[DFT-r2SCAN] Hf4Zr3ScAl12 (P1): E_form = -0.51 eV/atom
[DFT-PBEsol] In2Al3PAs4 (R3m), neutral Al vacancy (next to 3 As and 1 P), 40-atom cell, from the pure elements: formation enthalpy = 3.78 eV